Calculated properties

| Crystal | Space group | System | Theory | Remark | Result |
|---|---|---|---|---|---|
| MoPt₂Se₄STe | Cm | - | BLYP | - | D(E) averaged from about 0.2 eV below to about 0.2 eV above EF 0.362 states/eV per atom |
| 1T-SiTe₂ | P3̄m1 | +1.5% uniaxial strain along [11-20] | r2SCAN+D3(BJ) | - | D(E) averaged from about 0.2 eV below to about 0.2 eV above EF 0.387 states/eV per atom; mean magnitude of the group velocity on the Fermi surface 5.062 10⁵ m/s; strain energy per atom 0.750 meV atom⁻¹; uniaxial stress (tension positive) 0.620 GPa |
| Ce₃LuTe₂SeS | Pm | - | DFT (LDA) | - | D(E) averaged from about 0.2 eV below to about 0.2 eV above EF 3.077 states/eV per atom; spin polarization around the Fermi energy 70.98 %; largest on-site spin moment 0.815 Bohr magnetons |
| Ru₂CoAgAl₆ | Amm2 | at 20 GPa | DFT (LDA) | - | D(E) averaged from about 0.2 eV below to about 0.2 eV above EF 0.339 states/eV per atom |
| UCo₂Ni₂In | Imm2 | - | DFT (PBEsol) | - | D(E) averaged from about 0.2 eV below to about 0.2 eV above EF 0.838 states/eV per atom |
| Ca₂TaO₃ | Immm | at 12 GPa | mBEEF | - | D(E) averaged from about 0.2 eV below to about 0.2 eV above EF 0.367 states/eV per atom |
| MoCo₄Pt | F4̄3m | +1% biaxial strain in the (001) plane | DFT (r2SCAN) | doubtful | D(E) averaged from about 0.2 eV below to about 0.2 eV above EF 1.086 states/eV per atom; spin polarization around the Fermi energy -49.07 %; largest on-site spin moment 1.893 Bohr magnetons; μ_orb of the most magnetic element 0.067 Bohr magnetons; strain energy per atom 1.666 meV atom⁻¹; ⟨σ∥⟩ (tension positive) 3.157 GPa |
| Ti₃Sn | Pm3̄m | - | r2SCAN+SOC | - | D(E) averaged from about 0.2 eV below to about 0.2 eV above EF 1.227 states/eV per atom |
| Sc₅Ni | C2/m | at 8 GPa | MS-B86bl | - | D(E) averaged from about 0.2 eV below to about 0.2 eV above EF 1.138 states/eV per atom |
| Sc₂C | P3̄m1 | - | MN12-SX | - | D(E) averaged from about 0.2 eV below to about 0.2 eV above EF 0.586 states/eV per atom; mean magnitude of the group velocity on the Fermi surface 2.761 10⁵ m/s |
| Ru₂CoPt₄Al | P4/mmm | on the lattice of Ru2CoPt4Cu | DFT (PBEsol) | - | D(E) averaged from about 0.2 eV below to about 0.2 eV above EF 1.093 states/eV per atom; spin polarization around the Fermi energy -15.43 %; largest on-site spin moment 1.758 Bohr magnetons |
| V2GaC | P63/mmc | - | DFT (r2SCAN) | - | D(E) averaged from about 0.2 eV below to about 0.2 eV above EF 0.568 states/eV per atom |
| NbFeIrNi | Pmmm | -4.5% biaxial strain in the (001) plane, other dimensions held | TPSS | - | D(E) averaged from about 0.2 eV below to about 0.2 eV above EF 0.561 states/eV per atom; mean magnitude of the group velocity on the Fermi surface 4.062 10⁵ m/s; spin polarization around the Fermi energy -34.65 %; largest on-site spin moment 1.593 Bohr magnetons |
| Hf₂S | P6₃/mmc | -2.4% uniaxial strain along [1-100], other dimensions held | DFT (r2SCAN) | doubtful | D(E) averaged from about 0.2 eV below to about 0.2 eV above EF 0.439 states/eV per atom |
| SrYMg₄Pt₂ | Amm2 | -1% uniaxial strain along [100] | HSE03 | - | D(E) averaged from about 0.2 eV below to about 0.2 eV above EF 0.496 states/eV per atom |
| Ba₂LaIrO₆ | C2/m | +1% biaxial strain in the (001) plane | DFT (PBEsol) | - | D(E) averaged from about 0.2 eV below to about 0.2 eV above EF 0.353 states/eV per atom; spin polarization around the Fermi energy -90.49 %; largest on-site spin moment 0.841 Bohr magnetons; strain energy per atom 1.219 meV atom⁻¹; ⟨σ∥⟩ (tension positive) 1.344 GPa |
| Sc₂PSe | Pmmn | - | optPBE-vdW | - | D(E) averaged from about 0.2 eV below to about 0.2 eV above EF 0.367 states/eV per atom |
| ZrTa₆Nb₂ | P3̄m1 | - | hybrid DFT (HSE06) | - | D(E) averaged from about 0.2 eV below to about 0.2 eV above EF 1.073 states/eV per atom |
| Ti₂Zr₂CN₃ | R3̄m | - | rev-vdW-DF2 | - | D(E) averaged from about 0.2 eV below to about 0.2 eV above EF 0.343 states/eV per atom |
| RbMnTe2 | I-4m2 | - | SCAN+rVV10 | - | D(E) averaged from about 0.2 eV below to about 0.2 eV above EF 0.379 states/eV per atom; mean magnitude of the group velocity on the Fermi surface 4.150 10⁵ m/s; spin polarization around the Fermi energy 100 %; largest on-site spin moment 4.158 Bohr magnetons |
| URuGa5 | P4/mmm | - | PBEsol+SOC | not the ground state | D(E) averaged from about 0.2 eV below to about 0.2 eV above EF 0.911 states/eV per atom; max. abs. orbital moment on a single atom 0.915 Bohr magnetons |
| In₃S | Imm2 | - | DFT (r2SCAN) | - | D(E) averaged from about 0.2 eV below to about 0.2 eV above EF 0.229 states/eV per atom; mean magnitude of the group velocity on the Fermi surface 8.654 10⁵ m/s |
| Hf3RhNi2Al3 | P-62m | - | r2SCAN+rVV10 | - | D(E) averaged from about 0.2 eV below to about 0.2 eV above EF 0.483 states/eV per atom |
| Pt₂Si | P6₃/mmc | - | WC | - | D(E) averaged from about 0.2 eV below to about 0.2 eV above EF 0.376 states/eV per atom |